Calculated properties

r²SCAN run on In₄Mg₇Sr₃ (C2/m) (remark: metallic, and in good metals electrons carry most of the heat) finished: bulk over shear modulus = 1.59, longitudinal sound speed = 4.15 km/s, transverse sound speed = 2.43 km/s, mean sound speed = 2.69 km/s, Debye temperature = 264 K, minimum lattice thermal conductivity = 0.55 W/(m K)
r²SCAN run on Pd₂CoFe (P4/mmm) (remark: metallic, and in good metals electrons carry most of the heat) finished: bulk over shear modulus = 2.61, longitudinal sound speed = 5.19 km/s, transverse sound speed = 2.62 km/s, mean sound speed = 2.93 km/s, Debye temperature = 367 K, minimum lattice thermal conductivity = 1.0 W/(m K)
r²SCAN run on Ca2YZn2 (P4/mbm) (remark: metallic, and in good metals electrons carry most of the heat) finished: bulk over shear modulus = 1.81, longitudinal sound speed = 4.25 km/s, transverse sound speed = 2.40 km/s, mean sound speed = 2.67 km/s, Debye temperature = 264 K, minimum lattice thermal conductivity = 0.55 W/(m K)
r²SCAN run on SnIn₃Pt₂Sr₂ (Cm) (remark: metallic, and in good metals electrons carry most of the heat) finished: bulk over shear modulus = 1.88, longitudinal sound speed = 3.44 km/s, transverse sound speed = 1.92 km/s, mean sound speed = 2.14 km/s, Debye temperature = 219 K, minimum lattice thermal conductivity = 0.48 W/(m K)
r²SCAN run on TiLaRbO₄ (P4/nmm) finished: bulk over shear modulus = 2.03, longitudinal sound speed = 5.21 km/s, transverse sound speed = 2.84 km/s, mean sound speed = 3.17 km/s, Debye temperature = 384 K, minimum lattice thermal conductivity = 1.0 W/(m K)
r²SCAN run on Cu₂Y₂O₅ (Pnma) finished: bulk over shear modulus = 2.25, longitudinal sound speed = 6.03 km/s, transverse sound speed = 3.19 km/s, mean sound speed = 3.56 km/s, Debye temperature = 443 K, minimum lattice thermal conductivity = 1.2 W/(m K)
r2SCAN+U run on Fe₂NbV₃P₆O₂₄ (P1) finished: bulk over shear modulus = 2.49, longitudinal sound speed = 7.80 km/s, transverse sound speed = 3.99 km/s, mean sound speed = 4.47 km/s, Debye temperature = 575 K, minimum lattice thermal conductivity = 1.6 W/(m K)
r2SCAN+U run on double perovskite In₂MnNiO₆ finished: bulk over shear modulus = 2.23, longitudinal sound speed = 6.65 km/s, transverse sound speed = 3.52 km/s, mean sound speed = 3.94 km/s, Debye temperature = 537 K, minimum lattice thermal conductivity = 1.6 W/(m K)
r²SCAN run on Co₅Hf₄Mg (P4/mmm) (remark: metallic, and in good metals electrons carry most of the heat) finished: bulk over shear modulus = 1.60, longitudinal sound speed = 4.66 km/s, transverse sound speed = 2.72 km/s, mean sound speed = 3.02 km/s, Debye temperature = 360 K, minimum lattice thermal conductivity = 0.90 W/(m K)
r²SCAN run on AlCuGeS₄ (I4̄) finished: bulk over shear modulus = 1.68, longitudinal sound speed = 5.20 km/s, transverse sound speed = 3.00 km/s, mean sound speed = 3.33 km/s, Debye temperature = 362 K, minimum lattice thermal conductivity = 0.83 W/(m K)
r2SCAN+rVV10 run on C24H20Br2N2O4 (P-1) finished: bulk over shear modulus = 1.83, longitudinal sound speed = 3.32 km/s, transverse sound speed = 1.86 km/s, mean sound speed = 2.07 km/s, Debye temperature = 287 K, minimum lattice thermal conductivity = 0.84 W/(m K)
r²SCAN run on SnErGe (Cmcm) (remark: metallic, and in good metals electrons carry most of the heat) finished: bulk over shear modulus = 1.59, longitudinal sound speed = 3.97 km/s, transverse sound speed = 2.32 km/s, mean sound speed = 2.58 km/s, Debye temperature = 269 K, minimum lattice thermal conductivity = 0.59 W/(m K)
r²SCAN run on Ga₄Au₃RhSr₂ (P4̄m2) (remark: metallic, and in good metals electrons carry most of the heat) finished: bulk over shear modulus = 4.93, longitudinal sound speed = 3.32 km/s, transverse sound speed = 1.33 km/s, mean sound speed = 1.50 km/s, Debye temperature = 163 K, minimum lattice thermal conductivity = 0.44 W/(m K)
r²SCAN run on SrBeF4 (P21/c) finished: bulk over shear modulus = 2.21, longitudinal sound speed = 4.97 km/s, transverse sound speed = 2.64 km/s, mean sound speed = 2.95 km/s, Debye temperature = 380 K, minimum lattice thermal conductivity = 1.1 W/(m K)
r²SCAN run on Ba2SrIn3 (Cmmm) (remark: metallic, and in good metals electrons carry most of the heat) finished: bulk over shear modulus = 1.79, longitudinal sound speed = 2.96 km/s, transverse sound speed = 1.68 km/s, mean sound speed = 1.87 km/s, Debye temperature = 167 K, minimum lattice thermal conductivity = 0.32 W/(m K)
r²SCAN run on Al₈SiO₁₄ (Pmc2₁) finished: bulk over shear modulus = 1.69, longitudinal sound speed = 8.62 km/s, transverse sound speed = 4.96 km/s, mean sound speed = 5.51 km/s, Debye temperature = 731 K, minimum lattice thermal conductivity = 2.0 W/(m K)